{"formula": "2-atom Ir cluster on the bare m-WO₃(001) surface", "case": "most stable cluster geometry obtained, surface reaction not included", "xc": "rev-vdW-DF2", "remark": "the same calculation in r2SCAN+rVV10 missed its lab check; an atom lies within the surface", "binding energy per atom against isolated adatoms (positive if bound) [eV]": 0.35, "energy to detach one atom as an isolated adatom [eV]": 0.70, "energy per atom relative to the bulk metal [eV]": 3.32, "binding energy per atom against free atoms (positive if bound) [eV]": 4.39}
{"formula": "ligand-exchange pathway from ReCl₅ + Al(CH₃)₃ to Re(CH₃)Cl₄ + Al(CH₃)₂Cl in the gas phase", "xc": "ωB97M-V//ωB97X-D3(BJ)", "remark": "not checked against measurements; strong spin-orbit coupling is left out", "reaction enthalpy at 298 K [kJ/mol]": -118.1, "Gibbs energy of reaction at 100 °C and 1 bar [kJ/mol]": -125.8, "Gibbs energy of reaction at 200 °C and 1 bar [kJ/mol]": -128.2, "Gibbs energy of reaction at 300 °C and 1 bar [kJ/mol]": -130.5, "Gibbs energy of reaction at 400 °C and 1 bar [kJ/mol]": -132.9}
{"formula": "Mo(110)/w-Al₀.₆₇Sc₀.₃₃N(0001)/Mo(110) capacitor in short circuit", "case": "8 cation planes thick, ordered alloy with zigzag chains of the rarer cation, bcc Mo strained to fit the film, abrupt single-domain model, with 1/3 N added for each outermost cation at its top interface, polarized away from the top interface, planes counted from the interface that the polarization points away from", "xc": "r2SCAN+rVV10", "remark": "not checked against measurements; an electrode reconstructed", "out-of-plane polar cation-anion offset in cation plane 7 [Å]": 0.51, "out-of-plane polar cation-anion offset in cation plane 8 [Å]": 0.54}
{"formula": "(001)-(2×1) surface of Ge, clean away from the reaction site", "case": "reaction Al(CH3)2* → AlCH3* + CH3* (decomposition of an adsorbed fragment; the group's CH3 moves to a surface Ge atom that is three or more bonds from its site, and its Al atom bonds to a surface Ge atom that is two bonds from its site) at the two atoms of one dimer (Ge-Al(CH3)2 and Ge-CH3), surface cell area 2.56 nm²", "xc": "HSE06-D3(BJ)//r2SCAN+rVV10", "remark": "not checked against measurements; a state with two lone dangling bonds may have a lower, spin-polarized form", "reaction energy [eV]": -0.05}
{"formula": "vapor-phase protolysis RuOF₄ + HN(CH₃)₂ -> RuO(N(CH₃)₂)F₃ + HF", "xc": "transition-state theory with Eckart tunneling on ωB97M-V//ωB97X-D3(BJ)", "remark": "this method missed its lab check on rates; overstated, as the saddle lies below the reactants", "log10 of the rate constant in cm³ molecule⁻¹ s⁻¹ (100 °C, high-pressure limit)": -9.4, "log10 of the rate constant in cm³ molecule⁻¹ s⁻¹ (200 °C, high-pressure limit)": -9.5, "log10 of the rate constant in cm³ molecule⁻¹ s⁻¹ (300 °C, high-pressure limit)": -9.9, "log10 of the rate constant in cm³ molecule⁻¹ s⁻¹ (400 °C, high-pressure limit)": -10.4}
{"formula": "a-SiO₂ on a-InGaZnO₄ (model 2)", "case": "O atom (bonded to 2 Ga at 1.96 to 2.09 Å, 1 Zn at 1.98 Å and 1 In at 2.08 Å; 2.5 Å from the defect's centre; 3.4 Å into the amorphous InGaZnO4 from the interface) at an O vacancy with 2 N in place of 2 O beside it (charge 0; 2.6 Å into the amorphous InGaZnO4 from the interface) in a stack", "xc": "HSE06 ΔSCF", "remark": "atoms' shifts narrowly missed their lab check; one small model of the interface; includes a wider rearrangement of the stack; atoms move off their sites", "core-level O 1s binding-energy shift (relative to the same atom without the defect) [eV]": 0.43}
{"formula": "amorphous 5:1:6 indium-gallium-zinc oxide", "case": "In atom (bonded to 6 O; 2.65 Å from the defect) at interstitial H (charge +1; as a hydroxyl; nearest metals Ga at 2.4 Å, In at 2.6 Å, Zn at 2.9 Å, In at 3.1 Å and In at 3.2 Å)", "xc": "HSE06 on r2SCAN geometries", "remark": "such values missed their lab check, which had only other elements; a learned potential made the glass", "quadrupole coupling C_Q of ¹¹⁵In [MHz]": -279}
{"formula": "additional molybdenum atom in the amorphous TeO₂ matrix", "case": "charge q = +4, E_F − E_VBM = E_g/2, mean of the per-cell minimum-energy sites", "xc": "DD-PBE0 on r2SCAN geometries", "remark": "not checked against measurements; a learned potential made the glass", "solution energy (against a free Mo atom) [eV]": -6.31}
{"formula": "formation of SiH₃* and Cl* from SiH₃Cl* on the Ni/Si-terminated NiSi(111) slab with CO preadsorbed at a surface density of 8.6 nm⁻²", "case": "1.16 nm² surface supercell", "xc": "optB88-vdW//rev-vdW-DF2", "remark": "the same calculation in rev-vdW-DF2 missed its lab check on clean surfaces' barriers; the barrier may be too high, as the path starts above the reactants' lowest state; the surface itself rearranges; the layer rearranges into a higher form than its reference, and a lower one may exist", "energy of the transition state relative to the gas-phase reactant [eV]": 1.55}
{"formula": "GaN(10-10), with one NH2 on each top Ga and one H on each top N", "case": "recoil ejection of Ga(NH2) from the surface, kick along the outward normal to the group Ga(NH2) as a whole, which has 3 Ga-N bonds to the surface and whose Ga lies 2.47 Å below the highest atom, 0.99 nm² cell at 0 K, one trajectory after a recoil of 12.65 eV", "xc": "r2SCAN molecular dynamics", "remark": "may be off, as the trajectory didn't conserve energy well", "gain in potential energy (at 10.3 fs) [eV]": 1.38, "gain in potential energy (at 20.8 fs) [eV]": 3.72, "gain in potential energy (at 32.8 fs) [eV]": 6.12, "gain in potential energy (at 47.8 fs) [eV]": 7.62, "gain in potential energy (at 68.8 fs) [eV]": 8.92, "gain in potential energy (at 97.3 fs) [eV]": 8.75}
{"formula": "AgSbP₂Se₆ (monolayer, CuInP₂S₆-type)", "case": "nonpolar reference, fully relaxed", "xc": "r²SCAN", "remark": "not checked against measurements; it has no polar well", "energy relative to the polar form [meV per 10-atom cell]": -0.01}
{"formula": "amorphous 4:1:1 indium-gallium-zinc oxide", "case": "O atom (neighbours Ga at 1.88 Å (which has 4 O), Zn at 1.98 Å (4 O), In at 2.12 Å (6 O)), undefected host, quenched structure no. 7, broadening width 1 eV, energies corrected to reproduce the experimental peak in ZnO", "xc": "LAK with a full core hole on r2SCAN geometries", "remark": "such values missed their lab check; a learned potential made the glass", "onset of the O K-edge absorption (where the cross-section reaches 0.25 Mb) [eV]": 531.95, "centroid of the O K-edge absorption (over 528 to 548 eV) [eV]": 538.39, "peak energy of the O K-edge absorption (1st of 3 peaks) [eV]": 533.6, "peak energy of the O K-edge absorption (2nd of 3 peaks) [eV]": 536.4, "peak energy of the O K-edge absorption (3rd of 3 peaks) [eV]": 546.8}
{"formula": "cubic SiC (3C, F-43m) with 3.12% of the carbon atoms replaced by zinc (1.5×10²¹ cm⁻³)", "case": "periodic dopants in the neutral charge state, lattice vectors of the r2SCAN-relaxed undoped host, spin-orbit effects omitted", "xc": "r²SCAN", "remark": "not checked against measurements; the valence band edge is ill-defined", "calculated mean energy of the majority-spin Zn p level in the gap (above the valence band edge) [eV]": 1.14, "calculated bottom of the majority-spin Zn p level in the gap (above the valence band edge) [eV]": 0.81, "calculated top of the majority-spin Zn p level in the gap (above the valence band edge) [eV]": 1.40, "filling of the majority-spin Zn p level in the gap [%]": 100, "share on Zn of the majority-spin Zn p level in the gap [%]": 28}
{"formula": "gaseous AsH(SiH3)", "case": "name: hydrido(silyl)arsenic", "xc": "binary-encounter-Bethe (BEB) theory on G0W0 levels//ωB97X-D3(BJ)", "remark": "not checked against measurements", "electron energy at the peak of the ionization cross section [eV]": 55}
{"formula": "reaction chd* → cyclo[CH2CHCHCHCHCH]* + H* on Al/Ru-terminated RuAl(110)", "case": "chd: 1,3-cyclohexadiene", "xc": "optB88-vdW//rev-vdW-DF2", "remark": "not checked against measurements", "reaction energy (each species adsorbed separately) [eV]": -0.38}
{"formula": "Si2H6 adsorbed on Si-terminated HfSi(210) (axes b < c < a)", "xc": "RPBE//rev-vdW-DF2", "remark": "the same calculation in rev-vdW-DF2 missed its lab check on binding energies; an adsorbate has partly split", "harmonic free energy of adsorption at 10 Pa (200 °C) [eV]": 0.34, "harmonic free energy of adsorption at 10 Pa (300 °C) [eV]": 0.62, "harmonic free energy of adsorption at 10 Pa (400 °C) [eV]": 0.89}